Calculated properties

orthorhombic Ga2InN2Sb in Imm2 by PET-OMat-S (machine-learned potential) (remark: without LO-TO splitting) → highest optical phonon frequency at Γ 601 cm-1